Relaxed structures from a DFT study of K on Ga's site in Ga3AlAs4 (P-43m)

They can include metastable forms and reference structures, such as a clean host or a free molecule. Learned potentials proposed many of the starting structures, and made any amorphous part.

A periodic cell (Al6As24Ga17K, charge +4), relaxed in HSE06 with forces of up to 0.14 eV/Å left:
48
Lattice="-5.6712 -5.6712 5.6712 -5.6712 5.6712 5.6712 -5.6712 0 -11.3425" pbc="T T T"
As -9.52 -0.956 -6.983
As -7.766 0.791 -6.728
Ga -8.553 -2.741 -5.65
Al -11.278 0.056 -5.634
Al -5.789 -0.153 -5.518
Ga -8.769 2.755 -5.55
As -10.14 -4.104 -4.455
As -12.576 -1.623 -4.432
As -7.174 -1.505 -4.066
As -10.079 1.417 -4.03
Ga -2.889 -0.023 -3.011
Ga -14.012 -0.205 -2.886
Ga -8.453 0.164 -2.741
Ga -11.42 2.911 -2.711
Ga -5.846 -2.82 -2.593
K -11.308 -2.9 -1.737
As -4.163 -1.493 -1.503
As -6.912 1.514 -1.495
As -7.227 -4.311 -1.356
As -12.902 1.464 -1.444
As -9.997 4.306 -1.361
As -9.565 -0.684 -0.665
Ga -8.389 2.892 -0.154
Al -5.598 -0.031 -0.129
Al -11.715 0.136 0.138
Ga -8.392 -2.748 0.189
As -9.605 1.122 1.077
As -4.28 1.507 1.226
As -10.01 -4.205 1.327
As -7.066 4.235 1.365
As -12.965 -1.428 1.454
As -6.819 -1.426 1.487
Ga -2.74 0.112 2.367
Ga -5.703 -3.218 2.595
Ga -11.299 -2.713 2.757
Ga -8.32 -0.049 2.837
Ga -14.433 0.116 2.8
Ga -5.654 2.826 2.767
As -7.158 -4.332 4.15
As -9.878 -1.331 4.147
As -6.998 1.411 4.229
As -4.212 4.203 4.189
Ga -8.504 -2.811 5.499
Al -5.695 5.631 5.501
Al -11.333 -0.039 5.625
Ga -8.428 2.793 5.604
As -9.737 1.255 6.991
As -6.998 4.199 6.975

A periodic cell (Al6As24Ga17K, charge +3, net moment 1 μB), relaxed in HSE06 with forces of up to 0.14 eV/Å left:
48
Lattice="-5.6712 -5.6712 5.6712 -5.6712 5.6712 5.6712 -5.6712 0 -11.3425" pbc="T T T"
As -9.834 4.202 -7.06
As -7.223 1.127 -6.935
Ga -8.597 -3.056 -5.653
Al -5.614 -0.144 -5.641
Ga -8.505 2.707 -5.598
As -7.168 -1.502 -4.315
As -12.716 4.233 -4.274
As -9.997 1.281 -4.172
As -4.241 1.281 -4.176
As -10.05 -4.225 -4.123
Ga -5.703 -2.734 -2.807
Ga -2.801 -0.148 -2.835
Ga -8.309 0.041 -2.814
Ga -11.351 2.818 -2.824
K -11.572 -1.949 -2.636
As -12.712 1.307 -1.474
As -9.878 4.228 -1.472
As -4.258 -1.418 -1.379
As -6.971 1.534 -1.423
As -9.206 -1.123 -0.73
Ga -8.519 -3.322 -0.112
Al -5.669 0.027 -0.054
Al -16.886 -0.024 0.046
Ga -8.476 2.865 -0.035
Al -11.271 0.088 0.148
As -7.373 -1.231 1.178
As -12.672 -1.462 1.397
As -7.039 4.251 1.357
As -4.331 1.29 1.517
As -9.938 1.589 1.467
Ga -14.215 -0.036 2.698
Ga -11.222 -2.826 2.827
Ga -5.808 -2.813 2.794
Ga -2.865 -0.167 2.827
Ga -8.493 0.213 2.827
Ga -5.605 2.937 2.799
As -12.654 1.27 4.1
As -7.014 -4.413 4.171
As -7.032 1.573 4.183
As -4.329 -1.514 4.261
As -9.613 -1.237 4.47
Al -5.72 0.047 5.512
Ga -8.436 -3.327 5.736
Al -11.315 0.033 5.691
Ga -8.486 2.864 5.672
As -7.81 -1.113 6.37
As -10.026 1.561 7.058
Ga -8.7 0.089 8.46

A periodic cell (Al6As24Ga17K), relaxed in HSE06:
48
Lattice="-5.6712 -5.6712 5.6712 -5.6712 5.6712 5.6712 -5.6712 0 -11.3425" pbc="T T T"
As -9.91 -1.506 -7.071
As -7.428 0.94 -6.61
Al -11.204 0.103 -5.769
Ga -8.5 -2.927 -5.591
Ga -8.537 2.841 -5.558
Al -5.549 -0.124 -5.545
As -12.681 4.266 -4.275
As -9.95 -4.221 -4.178
As -7.083 -1.473 -4.177
As -9.927 1.408 -4.152
K -12.32 -2.808 -2.855
Ga -5.672 2.804 -2.878
Ga -2.802 -0.007 -2.835
Ga -11.356 2.847 -2.782
Ga -8.493 -0.052 -2.736
As -9.955 -1.479 -1.463
As -15.535 -1.444 -1.452
As -4.221 -1.408 -1.409
As -12.713 1.404 -1.379
As -7.035 1.417 -1.406
As -9.871 4.246 -1.432
Ga -8.509 -2.773 -0.044
Al -16.863 0.023 0.021
Al -11.212 -0.027 -0.022
Al -5.622 0.008 0.012
Ga -8.472 2.827 -0.01
As -9.862 -4.242 1.422
As -12.697 -1.408 1.403
As -7.078 -1.389 1.405
As -4.181 1.429 1.426
As -9.909 1.455 1.429
As -7.058 4.272 1.389
Ga -5.729 -2.811 2.831
Ga -2.848 -0.12 2.826
Ga -14.164 0.023 2.775
Ga -8.485 0.03 2.805
Ga -5.633 2.876 2.778
Ga -11.329 2.803 2.897
As -9.946 -1.396 4.181
As -7.048 1.474 4.195
As -7.03 -4.295 4.261
As -12.762 1.398 4.277
Ga -8.535 -2.852 5.54
Al -11.315 0.02 5.657
Ga -8.457 2.865 5.666
As -7.473 -0.907 6.572
As -9.95 1.502 7.075
Ga -8.551 0.135 8.522

A periodic cell (Al6As24Ga17K, charge +2), relaxed in HSE06:
48
Lattice="-5.6712 -5.6712 5.6712 -5.6712 5.6712 5.6712 -5.6712 0 -11.3425" pbc="T T T"
Ga -8.445 -0.085 -8.38
As -6.978 1.401 -7.187
As -9.837 4.17 -7.037
Ga -8.588 -3.071 -5.657
Al -5.783 -0.078 -5.722
Ga -8.425 2.595 -5.688
Al -11.232 5.604 -5.618
As -7.171 -1.509 -4.298
As -10.035 -4.257 -4.152
As -4.306 1.234 -4.189
As -9.978 1.281 -4.19
As -12.749 4.233 -4.236
Ga -5.733 -2.747 -2.794
K -11.347 -1.789 -2.824
Ga -2.832 -0.15 -2.834
Ga -8.301 0.046 -2.807
Ga -11.34 2.805 -2.837
As -12.7 1.286 -1.479
As -4.282 -1.426 -1.366
As -6.974 1.543 -1.409
As -9.93 4.234 -1.436
As -9.186 -1.115 -0.682
Ga -8.586 -3.348 -0.115
Al -5.675 0.035 -0.028
Ga -8.506 2.87 -0.029
Al -11.287 0.057 0.169
As -7.385 -1.235 1.19
As -12.703 -1.491 1.396
As -7.055 4.243 1.369
As -9.958 1.582 1.48
As -4.316 1.257 1.555
Ga -14.239 -0.077 2.709
Ga -11.229 -2.83 2.816
Ga -5.787 -2.831 2.838
Ga -8.501 0.217 2.837
Ga -5.598 2.928 2.795
As -12.687 1.256 4.116
As -7.032 -4.429 4.186
As -7.044 1.585 4.192
As -4.315 -1.496 4.266
As -9.62 -1.242 4.484
Al -5.722 0.053 5.505
Al -11.332 0.028 5.7
Ga -8.501 2.869 5.698
Ga -8.436 -3.338 5.773
As -7.82 -1.113 6.365
As -10.031 1.538 7.078
Ga -8.705 0.05 8.483

A periodic cell (Al6As24Ga17K, charge +2, net moment 2 μB), relaxed in DD-RSH-CAM:
48
Lattice="-5.6712 -5.6712 5.6712 -5.6712 5.6712 5.6712 -5.6712 0 -11.3425" pbc="T T T"
As -9.922 4.223 -7.075
As -7.323 1.063 -6.898
Ga -8.612 -3.016 -5.66
Al -5.644 -0.167 -5.655
Ga -8.583 2.745 -5.637
As -7.17 -1.512 -4.292
As -4.322 1.278 -4.201
As -10.108 -4.162 -4.143
As -9.947 1.31 -4.145
Ga -5.709 -2.745 -2.776
Ga -2.831 -0.101 -2.831
Ga -8.298 0.04 -2.79
Ga -11.367 2.821 -2.828
K -11.467 -2.144 -2.225
As -6.967 1.571 -1.477
As -9.893 4.241 -1.491
As -4.263 -1.408 -1.357
As -12.691 1.346 -1.402
As -9.144 -1.089 -0.662
Ga -8.53 -3.338 -0.094
Al -5.641 0.11 -0.068
Ga -8.478 2.873 -0.051
Al -16.942 0.034 0.022
Al -11.246 0.121 0.192
As -7.318 -1.223 1.149
As -12.754 -1.438 1.297
As -4.25 1.418 1.417
As -7.062 4.254 1.378
As -9.906 1.606 1.504
Ga -11.296 -2.734 2.725
Ga -2.886 -0.127 2.73
Ga -14.253 0 2.658
Ga -5.752 -2.938 2.754
Ga -8.513 0.121 2.844
Ga -5.652 2.869 2.797
As -12.666 1.244 4.113
As -7.099 -4.327 4.214
As -4.315 -1.518 4.172
As -9.875 -1.403 4.166
As -7.025 1.448 4.236
Ga -8.558 -2.928 5.557
Al -11.295 -0.073 5.628
Al -5.593 0.006 5.592
Ga -8.473 2.826 5.656
As -7.368 -1.178 6.739
As -9.941 1.412 7.017
As -7.042 4.233 7.035
Ga -8.561 0.028 8.532

A periodic cell (Al6As24Ga17K, charge +1, net moment 3 μB), relaxed in DD-RSH-CAM:
48
Lattice="-5.6712 -5.6712 5.6712 -5.6712 5.6712 5.6712 -5.6712 0 -11.3425" pbc="T T T"
As -9.916 -1.507 -7.082
As -7.429 0.953 -6.737
Ga -8.566 -2.954 -5.598
Al -5.575 -0.131 -5.618
Ga -8.608 2.8 -5.604
As -7.064 -1.51 -4.258
As -4.239 1.397 -4.268
As -12.708 4.235 -4.302
As -9.99 1.38 -4.187
As -10.064 -4.166 -4.134
Ga -8.381 0.038 -2.909
Ga -2.817 -0.032 -2.859
Ga -5.653 -2.841 -2.771
Ga -11.383 2.837 -2.795
K -11.866 -2.392 -2.35
As -9.88 4.234 -1.465
As -4.23 -1.408 -1.407
As -12.772 1.39 -1.411
As -7.015 1.447 -1.444
As -9.533 -1.1 -1.096
Ga -8.399 -2.931 0.031
Al -16.926 0.034 0.038
Al -5.652 -0.002 -0.017
Ga -8.48 2.825 -0.041
Al -11.339 0.076 0.069
As -12.761 -1.438 1.362
As -7.052 -1.41 1.418
As -4.25 1.407 1.405
As -9.902 1.47 1.44
As -7.073 4.261 1.363
Ga -2.887 -0.131 2.743
Ga -14.23 0.031 2.726
Ga -11.325 -2.815 2.772
Ga -5.705 -2.85 2.845
Ga -8.484 0.009 2.805
Ga -5.665 2.867 2.779
As -7.053 -4.323 4.239
As -9.928 -1.409 4.183
As -12.745 1.346 4.208
As -7.061 1.449 4.194
As -4.249 4.236 4.235
Ga -8.559 -2.927 5.545
Al -11.323 -0.018 5.634
Al -5.592 0.053 5.553
Ga -8.478 2.829 5.65
As -7.41 -1.091 6.658
As -9.971 1.459 7.045
Ga -8.587 0.069 8.489

A periodic cell (Al6As24Ga17K), relaxed in DD-RSH-CAM with forces of up to 0.10 eV/Å left:
48
Lattice="-5.6712 -5.6712 5.6712 -5.6712 5.6712 5.6712 -5.6712 0 -11.3425" pbc="T T T"
Ga -8.461 -0.049 -8.43
As -7.008 1.377 -7.152
As -9.92 4.17 -7.073
As -9.891 -1.503 -7.046
Al -5.737 -0.048 -5.702
Ga -8.476 2.656 -5.732
Ga -8.537 -3.01 -5.611
Al -11.274 5.632 -5.636
As -7.086 -1.507 -4.263
As -4.283 1.328 -4.26
As -12.746 4.237 -4.25
As -10.013 -4.273 -4.184
As -9.953 1.358 -4.224
Ga -8.382 0.027 -2.867
Ga -5.679 -2.818 -2.766
K -11.352 -1.99 -2.809
Ga -2.833 -0.049 -2.838
Ga -11.342 2.817 -2.834
As -4.243 -1.425 -1.373
As -12.729 1.355 -1.444
As -7.013 1.45 -1.419
As -9.933 4.239 -1.424
As -9.433 -1.03 -0.905
Al -5.67 -0.021 0.018
Ga -8.517 2.818 -0.03
Ga -8.416 -2.996 0.088
Al -11.375 0.044 0.124
As -12.797 -1.498 1.369
As -7.093 4.242 1.374
As -7.066 -1.437 1.457
As -4.251 1.337 1.454
As -9.93 1.466 1.474
Ga -11.322 -2.83 2.767
Ga -14.227 -0.038 2.754
Ga -8.502 -0.002 2.833
Ga -5.654 2.855 2.77
Ga -5.687 -2.836 2.897
As -9.942 -1.435 4.211
As -12.757 1.337 4.217
As -7.075 1.462 4.196
As -7.057 -4.342 4.257
Ga -8.596 -2.994 5.578
Al -5.63 0.04 5.552
Al -11.341 -0.023 5.653
Ga -8.489 2.818 5.694
As -7.563 -1.041 6.583
As -9.991 1.448 7.084
Ga -8.626 0.028 8.533

A periodic cell (Al6As24Ga17K, charge -1, net moment 1 μB), relaxed in DD-RSH-CAM:
48
Lattice="-5.6712 -5.6712 5.6712 -5.6712 5.6712 5.6712 -5.6712 0 -11.3425" pbc="T T T"
As -9.931 -1.507 -7.073
As -7.436 0.936 -6.613
Al -11.215 0.099 -5.76
Ga -8.505 -2.913 -5.585
Al -5.574 -0.113 -5.562
Ga -8.543 2.828 -5.578
As -12.687 4.27 -4.273
As -9.955 -4.228 -4.175
As -7.054 -1.478 -4.175
As -9.937 1.421 -4.157
Ga -5.678 2.821 -2.891
K -12.25 -2.791 -2.844
Ga -8.485 -0.043 -2.761
Ga -2.811 -0.011 -2.834
Ga -11.365 2.837 -2.779
As -9.938 -1.459 -1.459
As -15.539 -1.435 -1.455
As -4.223 -1.423 -1.401
As -12.725 1.404 -1.362
As -7.028 1.414 -1.411
As -9.88 4.247 -1.427
Ga -8.508 -2.776 -0.039
Al -16.867 0.016 0.023
Al -11.213 -0.02 -0.02
Al -5.617 0.008 0.01
Ga -8.473 2.824 -0.013
As -9.873 -4.249 1.416
As -12.708 -1.403 1.38
As -7.076 -1.383 1.405
As -4.184 1.424 1.421
As -9.908 1.45 1.437
As -7.058 4.286 1.371
Ga -5.736 -2.817 2.841
Ga -2.852 -0.114 2.84
Ga -14.165 0.013 2.775
Ga -8.475 0.034 2.825
Ga -5.634 2.889 2.761
Ga -11.338 2.794 2.908
As -9.953 -1.408 4.177
As -7.013 1.486 4.184
As -7.04 -4.307 4.27
As -12.761 1.383 4.288
Ga -8.529 -2.84 5.557
Al -11.3 0.016 5.657
Ga -8.445 2.844 5.669
As -7.476 -0.897 6.569
As -9.961 1.498 7.085
Ga -8.539 0.121 8.515

A periodic cell (Al6As24Ga17K, charge -2), relaxed in DD-RSH-CAM with forces of up to 0.13 eV/Å left:
48
Lattice="-5.6712 -5.6712 5.6712 -5.6712 5.6712 5.6712 -5.6712 0 -11.3425" pbc="T T T"
As -7.121 1.304 -7.146
As -9.936 -1.486 -7.037
Ga -8.524 2.694 -5.765
Ga -8.545 -2.995 -5.658
Al -5.796 -0.068 -5.704
As -10.016 -4.326 -4.282
As -4.304 1.34 -4.313
As -9.99 1.38 -4.292
As -7.131 -1.502 -4.239
Ga -2.873 -0.03 -2.857
Ga -8.456 0.068 -2.887
Ga -11.355 2.81 -2.852
Ga -5.709 -2.788 -2.738
K -10.93 -2.312 -2.376
As -12.762 1.364 -1.482
As -7.009 1.514 -1.497
As -9.95 4.257 -1.442
As -4.283 -1.384 -1.349
As -9.194 -0.71 -0.708
Ga -8.465 -2.897 0.048
Al -5.761 0.013 0.01
Ga -8.538 2.811 -0.046
Al -11.346 0.08 0.054
As -12.766 -1.479 1.306
As -4.276 1.373 1.386
As -7.119 4.251 1.362
As -7.039 -1.482 1.497
As -9.981 1.513 1.497
Ga -11.288 -2.774 2.742
Ga -14.228 -0.056 2.692
Ga -8.498 0.023 2.8
Ga -5.668 2.842 2.764
Ga -5.67 -2.881 2.922
Ga -2.882 -0.069 2.855
As -9.929 -1.39 4.201
As -12.815 1.35 4.205
As -7.078 1.455 4.198
As -4.251 4.208 4.194
As -7.123 -4.329 4.265
Ga -8.55 -2.846 5.624
Al -11.368 -0.003 5.633
Al -5.763 -0.037 5.627
Al -5.648 5.603 5.641
Ga -8.524 2.804 5.673
As -7.15 -1.448 6.964
As -9.984 1.411 7.085
As -7.105 4.23 7.071
Ga -8.511 -0.065 8.388

A periodic cell (Al6As24Ga17K, charge -1, net moment 1 μB), relaxed in DD-RSH-CAM with forces of up to 0.11 eV/Å left:
48
Lattice="-5.6712 -5.6712 5.6712 -5.6712 5.6712 5.6712 -5.6712 0 -11.3425" pbc="T T T"
Ga -8.481 -0.055 -8.443
As -7.021 1.372 -7.171
As -9.922 4.179 -7.085
As -9.882 -1.505 -7.031
Al -5.749 -0.057 -5.71
Ga -8.47 2.669 -5.742
Ga -8.518 -3.011 -5.612
Al -11.284 5.621 -5.64
As -7.09 -1.498 -4.254
As -4.294 1.329 -4.278
As -9.947 1.369 -4.254
As -12.754 4.223 -4.253
As -10.01 -4.284 -4.203
Ga -8.414 0.022 -2.868
Ga -2.853 -0.046 -2.844
Ga -11.336 2.809 -2.838
Ga -5.681 -2.8 -2.746
K -11.217 -1.984 -2.704
As -7.002 1.474 -1.466
As -12.726 1.354 -1.446
As -9.925 4.234 -1.426
As -4.261 -1.4 -1.347
As -9.299 -0.861 -0.804
Ga -8.487 -2.956 0.026
Al -5.743 -0.024 0.025
Ga -8.522 2.786 -0.033
Al -11.332 0.035 0.088
As -12.772 -1.487 1.345
As -4.281 1.331 1.446
As -7.108 4.235 1.375
As -7.069 -1.502 1.473
As -9.964 1.486 1.496
Ga -14.215 -0.05 2.737
Ga -11.3 -2.802 2.768
Ga -8.493 -0.002 2.796
Ga -5.665 2.849 2.779
Ga -5.675 -2.84 2.916
As -9.923 -1.405 4.213
As -12.775 1.342 4.215
As -7.085 1.446 4.204
As -7.066 -4.349 4.26
Ga -8.61 -2.994 5.579
Al -5.639 0.024 5.565
Al -11.358 -0.022 5.652
Ga -8.506 2.81 5.691
As -7.482 -1.138 6.661
As -9.989 1.427 7.091
Ga -8.597 0.01 8.524

A periodic cell (Al6As24Ga17K, charge +4), relaxed in DD-RSH-CAM with forces of up to 0.10 eV/Å left:
48
Lattice="-5.6712 -5.6712 5.6712 -5.6712 5.6712 5.6712 -5.6712 0 -11.3425" pbc="T T T"
As -9.556 -0.992 -7.002
As -7.771 0.767 -6.746
Ga -8.566 -2.751 -5.636
Al -11.275 0.046 -5.629
Ga -8.768 2.744 -5.564
Al -5.799 -0.166 -5.517
As -10.139 -4.122 -4.426
As -12.589 -1.599 -4.417
As -7.166 -1.526 -4.056
As -10.076 1.408 -4.032
Ga -2.876 -0.008 -3.001
Ga -14.022 -0.193 -2.888
Ga -5.771 -2.903 -2.686
Ga -8.453 0.148 -2.737
Ga -11.418 2.911 -2.715
K -11.318 -2.909 -1.734
As -4.168 -1.5 -1.528
As -6.918 1.511 -1.485
As -7.205 -4.299 -1.368
As -12.912 1.474 -1.443
As -9.996 4.308 -1.359
As -9.595 -0.679 -0.66
Al -5.596 -0.042 -0.145
Ga -8.393 2.898 -0.14
Al -11.732 0.134 0.131
Ga -8.391 -2.748 0.181
As -9.65 1.179 1.129
As -4.292 1.498 1.217
As -10.015 -4.212 1.314
As -7.057 4.247 1.369
As -12.962 -1.439 1.452
As -6.828 -1.406 1.481
Ga -2.752 0.092 2.352
Ga -5.652 -3.143 2.63
Ga -11.297 -2.716 2.757
Ga -8.332 -0.037 2.844
Ga -14.422 0.114 2.816
Ga -5.651 2.829 2.766
As -7.125 -4.307 4.148
As -9.883 -1.328 4.163
As -6.988 1.407 4.235
Ga -8.492 -2.815 5.507
Al -11.333 -0.024 5.633
Ga -8.43 2.794 5.592
As -9.742 1.273 6.994
As -6.989 4.196 6.962
As -9.888 -1.46 9.863
Al -11.357 -0.029 11.181

A periodic cell (Al6As24Ga17K, charge +3, net moment 1 μB), relaxed in DD-RSH-CAM with forces of up to 0.11 eV/Å left:
48
Lattice="-5.6712 -5.6712 5.6712 -5.6712 5.6712 5.6712 -5.6712 0 -11.3425" pbc="T T T"
As -7.195 1.143 -6.952
As -9.828 4.203 -7.048
Ga -8.606 -3.064 -5.651
Al -5.615 -0.14 -5.645
Ga -8.498 2.696 -5.597
As -7.173 -1.501 -4.328
As -12.71 4.239 -4.277
As -10.004 1.275 -4.173
As -4.251 1.279 -4.174
As -10.076 -4.209 -4.106
Ga -5.706 -2.728 -2.809
Ga -2.8 -0.149 -2.834
Ga -8.312 0.038 -2.817
Ga -11.352 2.819 -2.822
K -11.573 -1.936 -2.635
As -12.71 1.301 -1.47
As -9.88 4.233 -1.471
As -4.261 -1.415 -1.373
As -6.966 1.535 -1.428
As -9.218 -1.127 -0.737
Ga -8.524 -3.333 -0.119
Al -5.673 0.027 -0.053
Ga -8.477 2.862 -0.038
Al -16.882 -0.019 0.05
Al -11.273 0.084 0.146
As -7.383 -1.237 1.164
As -12.67 -1.463 1.395
As -7.036 4.252 1.352
As -4.338 1.284 1.521
As -9.943 1.587 1.465
Ga -14.221 -0.031 2.691
Ga -11.209 -2.811 2.836
Ga -5.821 -2.799 2.786
Ga -2.858 -0.164 2.831
Ga -8.493 0.207 2.826
Ga -5.601 2.944 2.803
As -12.648 1.262 4.094
As -7.002 -4.416 4.171
As -7.027 1.569 4.185
As -4.332 -1.516 4.262
As -9.604 -1.243 4.483
Al -5.718 0.041 5.515
Ga -8.43 -3.338 5.741
Al -11.311 0.033 5.69
Ga -8.484 2.862 5.674
As -7.8 -1.116 6.377
As -10.032 1.564 7.059
Ga -8.7 0.089 8.462

A periodic cell (Al6As24Ga17K), relaxed in DD-RSH-CAM:
48
Lattice="-5.6712 -5.6712 5.6712 -5.6712 5.6712 5.6712 -5.6712 0 -11.3425" pbc="T T T"
As -9.911 -1.506 -7.071
As -7.419 0.937 -6.605
Al -11.194 0.104 -5.77
Ga -8.505 -2.928 -5.586
Ga -8.534 2.844 -5.555
Al -5.54 -0.125 -5.544
As -12.673 4.269 -4.282
As -9.97 -4.206 -4.164
As -7.08 -1.469 -4.181
As -9.928 1.407 -4.152
K -12.344 -2.809 -2.855
Ga -5.677 2.805 -2.877
Ga -2.801 -0.007 -2.834
Ga -11.359 2.847 -2.78
Ga -8.497 -0.057 -2.737
As -9.975 -1.492 -1.479
As -15.532 -1.44 -1.448
As -4.224 -1.407 -1.407
As -12.713 1.401 -1.37
As -7.034 1.409 -1.402
As -9.871 4.248 -1.432
Ga -8.514 -2.771 -0.051
Al -16.856 0.027 0.025
Al -11.209 -0.031 -0.028
Al -5.618 0.009 0.014
Ga -8.47 2.826 -0.011
As -9.862 -4.241 1.422
As -12.694 -1.397 1.399
As -7.079 -1.385 1.397
As -4.179 1.427 1.427
As -9.912 1.451 1.424
As -7.055 4.275 1.386
Ga -5.732 -2.811 2.829
Ga -2.843 -0.122 2.823
Ga -14.169 0.03 2.774
Ga -8.485 0.03 2.806
Ga -5.631 2.878 2.779
Ga -11.329 2.801 2.897
As -9.95 -1.395 4.184
As -7.042 1.47 4.198
As -7.023 -4.302 4.265
As -12.76 1.394 4.281
Ga -8.531 -2.855 5.539
Al -11.314 0.019 5.658
Ga -8.454 2.864 5.666
As -7.464 -0.903 6.569
As -9.953 1.5 7.072
Ga -8.548 0.136 8.523

A periodic cell (Al6As24Ga17K, charge +2), relaxed in DD-RSH-CAM:
48
Lattice="-5.6712 -5.6712 5.6712 -5.6712 5.6712 5.6712 -5.6712 0 -11.3425" pbc="T T T"
Ga -8.438 -0.082 -8.377
As -6.956 1.416 -7.2
As -9.831 4.174 -7.024
Ga -8.597 -3.075 -5.659
Al -5.784 -0.073 -5.725
Ga -8.417 2.591 -5.686
Al -11.231 5.608 -5.614
As -7.177 -1.505 -4.311
As -4.317 1.233 -4.186
As -9.981 1.274 -4.193
As -12.748 4.235 -4.242
As -10.057 -4.243 -4.139
Ga -5.736 -2.739 -2.798
K -11.347 -1.763 -2.824
Ga -2.832 -0.148 -2.834
Ga -8.303 0.044 -2.807
Ga -11.339 2.808 -2.837
As -12.698 1.282 -1.475
As -4.284 -1.424 -1.362
As -6.966 1.542 -1.409
As -9.93 4.236 -1.43
As -9.197 -1.121 -0.689
Ga -8.586 -3.36 -0.117
Al -5.676 0.032 -0.025
Ga -8.505 2.863 -0.028
Al -11.288 0.053 0.165
As -7.389 -1.244 1.179
As -12.701 -1.489 1.396
As -7.052 4.244 1.366
As -9.963 1.577 1.479
As -4.323 1.25 1.563
Ga -14.245 -0.073 2.705
Ga -11.214 -2.814 2.83
Ga -5.802 -2.815 2.823
Ga -8.501 0.208 2.837
Ga -5.594 2.935 2.8
As -12.68 1.25 4.11
As -7.022 -4.43 4.184
As -7.04 1.58 4.193
As -4.318 -1.495 4.265
As -9.617 -1.251 4.493
Al -5.722 0.048 5.509
Al -11.331 0.025 5.698
Ga -8.502 2.862 5.697
Ga -8.437 -3.349 5.774
As -7.81 -1.12 6.372
As -10.038 1.537 7.078
Ga -8.703 0.049 8.483

A periodic cell (Al6As24Ga17K, charge +1, net moment 1 μB), relaxed in DD-RSH-CAM:
48
Lattice="-5.6712 -5.6712 5.6712 -5.6712 5.6712 5.6712 -5.6712 0 -11.3425" pbc="T T T"
Ga -8.464 -0.05 -8.466
As -7.019 1.388 -7.191
As -9.916 4.177 -7.04
Ga -8.602 -3.037 -5.669
Al -5.807 -0.087 -5.734
Ga -8.483 2.619 -5.726
Al -11.294 5.643 -5.643
As -7.18 -1.51 -4.283
As -10.079 -4.227 -4.182
As -4.377 1.226 -4.203
As -9.925 1.296 -4.162
Ga -5.737 -2.753 -2.773
Ga -2.857 -0.103 -2.818
Ga -8.279 0.05 -2.77
Ga -11.348 2.804 -2.845
K -11.157 -1.861 -2.568
As -12.671 1.322 -1.408
As -6.964 1.574 -1.439
As -9.948 4.244 -1.446
As -4.284 -1.426 -1.344
As -9.122 -1.09 -0.6
Ga -8.594 -3.368 -0.089
Al -5.639 0.103 -0.033
Ga -8.515 2.87 -0.036
Al -11.271 0.076 0.218
As -7.317 -1.225 1.189
As -12.788 -1.478 1.302
As -7.084 4.244 1.393
As -4.24 1.377 1.464
As -9.928 1.583 1.521
Ga -11.305 -2.748 2.721
Ga -14.267 -0.056 2.68
Ga -5.752 -2.923 2.787
Ga -5.644 2.867 2.798
Ga -8.525 0.12 2.876
As -12.696 1.236 4.13
As -7.105 -4.341 4.227
As -4.301 -1.495 4.188
As -9.895 -1.42 4.181
As -7.037 1.466 4.248
Ga -8.591 -2.967 5.576
Al -11.318 -0.081 5.64
Al -5.619 0.002 5.598
Ga -8.498 2.819 5.69
As -7.467 -1.143 6.696
As -9.969 1.397 7.048
As -7.084 4.224 7.077
Ga -8.589 0.003 8.571

A periodic cell (Al6As24Ga17K, charge +1, net moment 1 μB), relaxed in HSE06:
48
Lattice="-5.6712 -5.6712 5.6712 -5.6712 5.6712 5.6712 -5.6712 0 -11.3425" pbc="T T T"
Ga -8.473 -0.052 -8.472
As -7.043 1.373 -7.176
As -9.918 4.177 -7.05
Ga -8.591 -3.029 -5.667
Al -5.801 -0.091 -5.73
Ga -8.487 2.629 -5.723
Al -11.298 5.637 -5.648
As -7.172 -1.507 -4.269
As -10.054 -4.246 -4.196
As -4.367 1.233 -4.204
As -9.924 1.303 -4.162
Ga -5.732 -2.757 -2.771
Ga -2.857 -0.102 -2.821
Ga -8.279 0.056 -2.768
Ga -11.349 2.804 -2.845
K -11.154 -1.872 -2.569
As -12.678 1.326 -1.415
As -6.968 1.574 -1.44
As -9.944 4.236 -1.447
As -4.28 -1.426 -1.349
As -9.112 -1.09 -0.594
Ga -8.593 -3.362 -0.088
Al -5.637 0.104 -0.036
Ga -8.513 2.868 -0.033
Al -11.272 0.077 0.218
As -7.313 -1.216 1.2
As -12.783 -1.482 1.31
As -7.087 4.242 1.394
As -4.24 1.385 1.458
As -9.927 1.582 1.521
Ga -11.305 -2.754 2.724
Ga -14.258 -0.064 2.686
Ga -5.739 -2.937 2.801
Ga -5.648 2.866 2.796
Ga -8.529 0.123 2.876
As -12.701 1.244 4.134
As -7.118 -4.338 4.228
As -4.298 -1.494 4.191
As -9.902 -1.418 4.173
As -7.043 1.47 4.242
Ga -8.602 -2.959 5.568
Al -11.322 -0.079 5.64
Al -5.623 0.008 5.594
Ga -8.499 2.82 5.687
As -7.475 -1.142 6.691
As -9.965 1.399 7.046
As -7.09 4.219 7.08
Ga -8.591 0.004 8.565

A periodic cell (Al6As24Ga17K, charge -2), relaxed in HSE06:
48
Lattice="-5.6712 -5.6712 5.6712 -5.6712 5.6712 5.6712 -5.6712 0 -11.3425" pbc="T T T"
Ga -8.473 -0.072 -8.379
As -9.879 4.179 -7.098
As -9.929 -1.477 -6.981
As -7.044 1.308 -7.03
Ga -8.477 2.687 -5.672
Ga -8.485 -2.968 -5.591
Al -5.686 -0.075 -5.63
Al -11.233 5.604 -5.643
As -9.867 -4.381 -4.218
As -7.095 -1.463 -4.192
As -4.219 1.349 -4.246
As -9.922 1.362 -4.195
As -12.736 4.237 -4.227
K -11.757 -2.33 -3.286
Ga -5.676 2.792 -2.912
Ga -5.673 -2.834 -2.779
Ga -2.795 -0.026 -2.809
Ga -11.324 2.806 -2.819
Ga -8.491 -0.05 -2.722
As -4.232 -1.425 -1.38
As -12.698 1.381 -1.387
As -7.026 1.409 -1.404
As -9.903 4.218 -1.396
As -9.831 -1.426 -1.28
Al -11.25 -0.032 0.047
Al -5.642 -0.011 0.042
Ga -8.479 2.808 0.002
Ga -8.46 -2.851 0.053
As -12.746 -1.485 1.376
As -7.059 4.284 1.368
As -7.091 -1.391 1.471
As -4.203 1.357 1.466
As -9.922 1.454 1.468
Ga -5.629 2.886 2.746
Ga -14.128 -0.074 2.821
Ga -5.714 -2.77 2.908
Ga -8.512 0.026 2.871
As -9.975 -1.477 4.17
As -7.042 1.527 4.168
As -7.035 -4.302 4.296
As -12.733 1.381 4.278
Ga -8.558 -2.892 5.619
Al -5.679 0.087 5.612
Al -11.264 0.008 5.663
Ga -8.485 2.819 5.708
As -7.82 -0.718 6.384
As -9.998 1.508 7.16
Ga -8.559 0.066 8.553
